Calculated properties

With r2SCAN+rVV10, we obtain for a surface O atom (bonded to 3 Zn; 1.8 Å below the surface's top heavy atom; one of 4 alike) of fluorinated wurtzite ZnO(10-10), with 11.9 F per nm² (remark: the surface is metastable, as it has a lower form) a length of the shortest oxygen–zinc bond of 1.83 angstrom and a maximum O–Zn bond length of 1.90 angstrom.